Computed values

Crystal	Space group	System	Theory	Work function [eV]
ThCo2Si2 (1 0 0) surface	I4/mmm, no. 139	4.0 Å thin film	r²SCAN	4.12
AuSb2	Pa-3	(001) surface, 6.7 Å film	GGA-PBEsol	4.58